Calculated properties

r2SCAN predicts that Ca substituting for Ga paired with Si substituting for Ga (CaGa–SiGa) in β-Ga$_2$O$_3$ (q = 0, 6-fold and 4-fold coordinated Ga sites, host Ga–O bond lengths 1.94–2.07 Å and 1.84–1.87 Å, respectively) has an atoms-in-molecules (AIM) charge of one gallium atom 4.2 Å from the defect's center of 2.00 e and an atoms-in-molecules (AIM) charge of one oxygen atom 4.9 Å from the defect's center of -1.30 e.
r2SCAN predicts that Be substituting for Ga paired with a vacant As site (BeGa–VAs) in cubic GaAs (charge 0, atom: Ga with 3 As at 2.50 to 2.62 Å and 1 Ga at 2.94 Å, 2.0 Å from the defect) (remark: the vacancy's electrons may be shared out unevenly) has a ground-state Bader charge of Ga of 0.44 e and a Bader charge difference Δq of Ga (defective minus pristine crystal) of -0.23 e.